DFT results

the reaction BH3* → BH2* + H* on Mo(110) precovered with 8.0 O per nm², 1.12 nm² cell / rev-vdW-DF2 (remark: this method missed its lab check on clean surfaces' barriers; the layer rearranges into a higher form than its reference, and a lower one may exist) / energy barrier for the surface reaction from the adsorbed initial state 0.25 eV
cuprite cuprous oxide, Si on the Cu site (Si_Cu) / HSE06 + a hydrogenic model with r2SCAN's band mass (remark: spin-orbit coupling matters here, and is left out) / (+1/0) level relative to the valence band maximum 1.88 eV / (+1/0) level's depth below the conduction band minimum 0.15 eV
gas-phase dissociative ionization e⁻ + SiH3(OMe) → SiH2(OMe)⁺ + H + 2 e⁻ / r2SCAN-D4//ωB97X-D3(BJ) (remark: not checked against measurements) / reaction threshold energy from thermochemistry at 0 K 10.89 eV
AlMe2Cl adsorbed on hydroxylated α-Al2O3(0001), with 15.3 bridging OH per nm², coverage 0.73 × 10¹⁴ cm⁻², molecular state / rev-vdW-DF2//r2SCAN+rVV10 (remark: not checked against measurements) / E_ads (vs. ½ [AlMe2Cl]2) -1.16 eV
Cl-adsorbed GaAs(110) (θ = 1.5 Cl/nm², initially adsorbate-free surface), reaction 1/2 Cl2(g) → Cl(surface), 1.35 nm² slab cell / HSE06//r2SCAN+rVV10 (remark: r2SCAN+rVV10 missed its lab check on metals) / mean reaction energy between zero coverage and this coverage -1.47 eV
an isolated pair of neutral Al and Ga atoms, lowest electronic state found, head-on collision, by centre-of-mass energy / scalar-relativistic LDA (remark: not checked against measurements) / minimum interatomic separation R_min in a collision at 1 eV 1.778 Å / minimum interatomic separation R_min in a collision at 3 eV 1.663 Å / minimum interatomic separation R_min in a collision at 10 eV 1.441 Å / minimum interatomic separation R_min in a collision at 30 eV 1.173 Å / minimum interatomic separation R_min in a collision at 100 eV 0.894 Å / minimum interatomic separation R_min in a collision at 300 eV 0.682 Å
surface reaction AlCl(ads) + H(ads) → Al(ads) + HCl(ads) on Ir(111) / harmonic transition-state theory on r2SCAN+rVV10//rev-vdW-DF2 (remark: the same calculation in rev-vdW-DF2 missed its lab check on barriers; no saddle was found on the path) / common logarithm of the rate constant of the forward reaction in s⁻¹ per site, at 200 °C and unit coverages -11.5 / common logarithm of the rate constant of the forward reaction in s⁻¹ per site, at 300 °C and unit coverages -6.9 / common logarithm of the rate constant of the forward reaction in s⁻¹ per site, at 400 °C and unit coverages -3.7 / log10(k_rev/s⁻¹) at 300 °C, per site at unit coverages 12.8
Sc5Re2C7 in No. 65, structure optimized with r2SCAN, axes chosen so that b > a > c / HSE06 + Boltzmann transport with a constant mean free path (remark: not checked against measurements) / transverse Lorentz-force magnetoresistance Δρ/ρ (mean over three axes, B × MFP = 100 T nm) 1.7 % / transverse Lorentz-force magnetoresistance Δρ/ρ (mean over three axes, B × MFP = 1000 T nm) 52 % / orbital Δρ/ρ (B ∥ I, three-axis average, Bℓ = 100 T nm) 0.85 % / orbital Δρ/ρ (B ∥ I, three-axis average, Bℓ = 1000 T nm) 20 %
Ga-Zn-O in the amorphous phase (Ga:Zn at. ratio 5:1), O atom (neighbours Ga at 1.82 Å (which has 5 O), Ga at 1.83 Å (5 O), Zn at 1.97 Å (4 O); 2.44 Å from the defect) at an O vacancy holding two H (charge 0; as two H on metals; the missing O was bonded to 2 Ga and 2 Zn; nearest metals Zn at 1.8 Å, Ga at 2.0 Å, Ga at 2.1 Å, Zn at 2.3 Å and Ga at 3.3 Å) / r2SCAN ΔSCF (remark: not checked against measurements; a learned potential made the glass) / ΔBE(O 1s) relative to the O mean in the defect-free film -0.45 eV
gaseous Hf(GeH3)Cl3, name: trichloro(germyl)hafnium / ωB97M-V//ωB97X-D3(BJ) / energy of the optimised cation relative to the vertically ionised molecule -0.72 eV / change in anion energy upon geometry optimization from the neutral structure -0.43 eV
CHCHCHCHCH(ads) → CHCHCH(ads) + C2H2(ads) on CoSi2(111) with Si termination / RPBE//rev-vdW-DF2 (remark: not checked against measurements) / reaction energy at infinite separation of the adsorbed species -0.15 eV
gas-phase dissociation Si(OH)(OtBu) → Si(OtBu) + OH / CCSD(T)//ωB97X-D3(BJ) (remark: not checked against measurements) / BDE(0 K) 5.33 eV